{"compound": "ZnCr2O2Se2", "space_group": "Cm", "system": "spins alternating (010) planes", "method": "PBE0", "largest spin moment on one atom [μB]": 2.545}
{"compound": "PrBi₂O₄Br", "space_group": "P4/mmm, #123", "system": "in the unit cell of PrBi₂O₄I", "method": "PBE+U", "largest spin moment on one atom [μB]": 1.907}
{"compound": "MnCl₂", "system": "sheet", "method": "rVV10", "remark": "not the ground state", "largest spin moment on one atom [μB]": 4.454}
{"compound": "CsRbNi₂F₈", "space_group": "P4/nmm, #129", "method": "PBE+U", "largest spin moment on one atom [μB]": 2.300}
{"compound": "RbMn₂F₆", "space_group": "Imma, #74", "method": "PBE+U", "largest spin moment on one atom [μB]": 4.590}
{"compound": "Ti₄Cr₃N₇", "space_group": "C2/m, #12", "method": "HSE03", "largest spin moment on one atom [μB]": 2.740}
{"compound": "Sr₂ScVO₅", "space_group": "Ima2, #46", "method": "DFT-r2SCAN", "largest spin moment on one atom [μB]": 1.830}
{"compound": "La₅Co₃Ga₂", "space_group": "I2₁3, #199", "method": "DFT-PBE", "largest spin moment on one atom [μB]": 0.000}
{"compound": "HgNi₃OF₆", "space_group": "Cmc2₁, #36", "method": "DFT-r2SCAN", "largest spin moment on one atom [μB]": 1.750}
{"compound": "Cu₅CrF₈", "space_group": "R3̄m, #166", "method": "DFT-r2SCAN", "largest spin moment on one atom [μB]": 2.920}
{"compound": "VTe₂", "system": "sheet, in the unit cell of MoTe₂", "method": "DFT-HSE06", "largest spin moment on one atom [μB]": 1.351}
{"compound": "YMnTlO₄", "space_group": "P4/nmm, #129", "method": "PBE+U", "largest spin moment on one atom [μB]": 3.070}
{"compound": "Nd₂PdO₄", "space_group": "I4/mmm, #139", "system": "in the unit cell of Nd₂CuO₄", "method": "DFT-PBEsol", "largest spin moment on one atom [μB]": 2.740}
{"compound": "CaCr₃Mn₄O₁₂", "space_group": "Im3̄, #204", "method": "DFT-r2SCAN", "largest spin moment on one atom [μB]": 3.550}
{"compound": "Na₂Ni₄Zn₂O₇", "space_group": "P4₂nm, #102", "method": "PBE+U", "largest spin moment on one atom [μB]": 1.750}
{"compound": "V₃Fe₃B", "space_group": "Fd3̄m, #227", "method": "DFT-PBE", "largest spin moment on one atom [μB]": 1.670}